compound & symmetry & functional & bulk modulus B [GPa] \\
\hline
TaNbRu4Ir2 & I4/mmm, No. 139 & PBEsol & 319 \\
TiGeO4 & Cmmm & PET-OMAD-S (machine-learned potential) & 220 \\
Pd2AgAl & P4/mmm & HSE06 & 135 \\
La6ZnGaIn4 & I4/mmm, No. 139 & SevenNet-l3i5 (machine-learned potential) & 44 \\
In3PAs2 & I4/mmm, No. 139 & MACE-MPA-0 (machine-learned potential) & 68 \\
NaNbS3 & R-3, No. 148 & PBEsol & 34 \\
Y2ScInN4 & Pmmm, No. 47 & MACE-MPA-0+D3(BJ) (machine-learned potential) & 175 \\
CaOCl & C2/m, No. 12 & rVV10 & 32 \\
InB3P3Sb & P3m1, No. 156 & HSE06 & 109 \\
RbY2CsS4 & P-6m2, No. 187 & PET-OMAD-S (machine-learned potential) & 44 \\
Pb4SnSe5 & C2/m, No. 12 & PET-MAD-S 1.6 (machine-learned potential) & 48 \\
ZrAuGa2 & P4/mmm, No. 123 & PBEsol & 130 \\